hydroxylated α-Al2O3(0001), with 15.3 bridging OH per nm², reaction O-H* + (O)2TaCl3* → (O)3TaCl2* + HCl (later ligand exchange; following O-H* + TaCl5 → O-TaCl4* + HCl and then O-H* + O-TaCl4* → (O)2TaCl3* + HCl; the grafted Ta is bonded to two O and one OH of the surface), 1.37 nm² cell | HSE06-D3(BJ)//r2SCAN+rVV10 (remark: r2SCAN+rVV10 missed its lab check on barriers) | barrier height ΔE‡ 0.97 eV | backward barrier from an intermediate 0.20 eV | overall ΔE‡ including the desorption step (greatest rise from any state to any that follows it) 1.46 eV
amorphous Ga-Zn-O with Ga:Zn = 2:1, Zn atom (bonded to 4 O at 1.90 to 2.25 Å), pristine, quenched model 6 | LAK on r2SCAN geometries (remark: such values missed their lab check; a learned potential made the glass) | ⁶⁷Zn quadrupolar coupling constant C_Q 47.5 MHz
amorphous Ga2O3, H atom (of a hydroxyl; nearest O at 1.015 and 1.60 Å; its O has Ga at 1.88 Å (which has 4 O), Ga at 1.88 Å (5 O)) at interstitial H (charge -1; as a hydroxyl; nearest metals Ga at 2.4 Å, Ga at 2.4 Å, Ga at 2.5 Å, Ga at 3.0 Å and Ga at 3.2 Å) | DFT-r2SCAN (remark: such values missed their lab check, which had only other elements; a learned potential made the glass; metals trap two of the electrons) | ²H QCC (C_Q) 0.160 MHz | EFG asymmetry parameter η 0.17
pristine (111) facet of Ir, ordered monolayer of the carboxylic acid C12H24O2 (R-COOH → RCOO* + ½ H2, R = undecyl) | r2SCAN+rVV10 on rev-vdW-DF2 geometries (remark: this kind of calculation missed its lab check) | grafting density σ with minimum energy per molecule (σ = 3.93, 4.49 or 5.24) 4.49 molecules/nm²
reaction Al(C2H5)3* → Al(C2H5)2* + C2H5* on the Al/Ni termination of NiAl(110) precovered by acac at 2.4 per nm², 1.64 nm² cell, acac: acetylacetonate | harmonic transition-state theory on RPBE//rev-vdW-DF2 (remark: may be too fast, as any rise to the separated fragments isn't counted) | common logarithm of the reaction probability per surface collision from the gas phase at 300 °C, layer blocking not included -32.0
the aqueous cleavage of the Al-N bond of [Al(OH)3-NH2]⁻ (a cluster model of AlN in an alkali) by H3PO4, 3 further explicit waters, etchant at 1 mol/L, a path on which the metal first binds the new group | ωB97M-V/C-PCM//B3LYP-D4 (remark: this method missed its lab check; the change with temperature is unreliable; the metal has fewer neighbors than in many solids, so may react far more easily than its film; the metal may hold too few waters; ωB97M-V's barriers on metals are below measured ones) | log10 of the Eyring rate constant per bond (s⁻¹) at 80 °C and 1 M etchant 10.8 | log10 of the Eyring rate constant per bond (s⁻¹) at 160 °C and 1 M etchant 11.3
CH2CH2OH adsorbate on Ru(0001) predosed with 1.3 hfac per square nanometre, 1.59 nm² cell, hfac: hexafluoroacetylacetonate | optB88-vdW//rev-vdW-DF2 (remark: the same calculation in rev-vdW-DF2 missed its lab check on clean surfaces; the clean surface's cell may differ in width) | weakening of adsorption relative to the clean surface (positive if weaker) -0.46 eV
(100)-oriented Si0.5Ge0.5 with a bare surface (tilted dimers, p(2×2) superstructure), C atom (in C8H13Pt; bonded to H and 2 C; C-C 1.37 to 1.42 Å) of reacted Pt(MeCp)Me3 (split into C8H13Pt (on Ge and Si) and CH3 (on Si)), adsorbate coverage of 0.82 per nm² | r2SCAN ΔSCF on r2SCAN+rVV10 geometries (remark: not checked against measurements; one random arrangement of the alloy; other products may be lower; less sure, as electrons probably drifted into a level that the hole pulls down) | core-level C 1s binding-energy shift (relative to C bonded to H, 2 C and Pt in gaseous Pt(MeCp)Me3, C-C 1.43 Å, C-Pt 2.33 Å) -0.63 eV | final-state (screening) part of the C 1s shift (relative to C bonded to H, 2 C and Pt in gaseous Pt(MeCp)Me3, C-C 1.43 Å, C-Pt 2.33 Å) -1.44 eV
an intermediate of the gas-phase ligand exchange Sc(MeCp)3 + AlCl3 → Sc(MeCp)2Cl + Al(MeCp)Cl2, singlet, with both the old and the new bonds | ωB97X-D3(BJ) | S_rel (298 K, 1 bar, separated reactants as zero) -194.1 J/(mol K) | Σq_Hirshfeld (atoms of reactant 1) 0.20 e
3C-silicon carbide, silicon-site molybdenum, spin-polarized, total moment 1 μB at charge state +1 and 2 μB at charge state 0 | r2SCAN + one-dimensional multiphonon theory with HSE06 coupling (remark: other routes probably dominate; such values missed their lab check badly, and real capture can be far faster) | direct multiphonon electron capture cross-section at 300 K, charge state +1 1e-21 cm²
amorphous Ga-Zn-O with Ga:Zn = 5:1, O atom (neighbours Ga at 1.82 Å (which has 4 O), Ga at 1.83 Å (4 O), Zn at 2.11 Å (5 O); 2.65 Å from the defect) at an O vacancy (charge +2; the missing O was bonded to 3 Ga; nearest metals Ga at 2.3 Å, Ga at 2.3 Å, Ga at 2.6 Å, Ga at 2.8 Å and Ga at 3.5 Å), broadened by 1 eV, energy scale aligned to the experimental peak of ZnO | r2SCAN with half a core hole (remark: not checked against measurements; a learned potential made the glass) | O K-edge σ_abs at peak 1 of 3 1.09 Mb | oxygen K-edge photoabsorption cross section at peak 2 of 3 0.98 Mb | O K-edge XANES intensity at the top of peak 3 of 3 (as a cross section) 0.75 Mb
hydroxylated wurtzite ZnO(0001) facet with bridging OH groups at a density of 5.6 per square nanometre, reaction O-H* + O-ZnMe* → (O)2Zn* + CH4 (later ligand exchange; following O-H* + ZnMe2 → O-ZnMe* + CH4; the grafted Zn is bonded to one O and one OH of the surface), A_cell = 1.08 nm² | r2SCAN+rVV10 (remark: may be largely strain; the polar slab has an unscreened field) | zero-point correction to the reaction energy to the separated products -0.02 eV